Simulation summary

## Al$_{4}$PAs$_{3}$ [#6]
GFN1-xTB (tight binding) results
G$_{VRH}$: 30.57 GPa
Hill-averaged Young's modulus: 79.83 GPa
maximum zone-centre vibrational frequency of the computational cell: 398.7 1/cm
ν$_{VRH}$: 0.305
hardness (Vickers, empirical estimate): 4.617 GPa
polycrystalline longitudinal elastic wave velocity v$_{l}$: 5.577 km s⁻¹